DFT results

When KHI₂ (I4/mcm) (biaxial ε_∥ = -1.5%, (001) plane) is calculated with r²SCAN, the static permittivity is 9.2.
We ran GGA-PBEsol on CaZn₃O₄ (R3m) and found that its volume is 13.0 Å³ per atom.
When TlAsF₆ (R3̄) (biaxial ε_∥ = +3%, (112̄0) plane) is calculated with QSGW, the calculated smallest direct gap is 9.949 eV.
When BaLa₃Pd (I4mm) is calculated with GGA-PBEsol, the volume is 37.1 Å³ per atom.
We ran GGA-PBEsol on CsNaH₂I₄ (I422) and found that its volume is 35.7 Å³ per atom.
When ScSnTe (P4/nmm) is calculated with LDA, the density of states within about 0.2 eV of the Fermi level is 0.491 states/eV per atom.
We ran r²SCAN on AgAlS2 (Pna21) and found that its longest distance from S to its first shell of neighbours is 2.581 Å.
When PdZnAgCu (P4mm) is calculated with r²SCAN, the resistivity from phonons at 300 K (in the basal plane) is 5.381 μΩ cm, the resistivity from phonons at 300 K (along c) is 4.842 μΩ cm, the electron-phonon coupling constant λ is 0.243 and the electrons' mean free path at 300 K is 19.22 nm.
When B₄NAs₂Bi (I4̄) is calculated with GGA-PBEsol, the mean electron mass is 0.29 electron masses.
We ran r²SCAN+D3(BJ) on Nb₂S₅ (P2₁/m) (remark: doubtful) and found that its mean electron mass is 0.47 electron masses.
We ran HSE on Ti₂Cr (Cmcm) (at p = 4 GPa) and found that its density of states within about 0.2 eV of the Fermi level is 0.860 states/eV per atom.
We ran GGA-PBEsol on NbW₄ (I4/mmm) and found that its elastic constant C33 is 493.6 GPa, its elastic constant C44 is 124.9 GPa, its Drude plasma energy (mean over directions) is 6.224 eV, its Drude plasma energy (in the basal plane) is 6.393 eV, its Drude plasma energy (along c) is 5.872 eV and its resistivity times mean free path, ρλ (mean over directions) is 11.61 10⁻¹⁶ Ω m².